Computed values

When the (010) surface of BaAgBiSe3 in P21/m (8.5 Å film) is calculated with PBEsol, the valence band maximum below the vacuum level is 4.88 eV.
When Ti2Mo2Rh in I4/mmm is calculated with BEEF-vdW (remark: doubtful: it includes the strain energy of another functional's geometry), the formation enthalpy is -0.46 eV atom⁻¹.
We ran SevenNet-l3i5 (machine-learned potential) on CrCuAl in #129 (remark: without LO-TO splitting) and found that its highest Γ-point phonon frequency is 372 cm^-1.
We ran r2SCAN+SOC on PtAl4Si in #166 and found that its DOS within ~0.4 eV of EF is 0.308 states/eV per atom.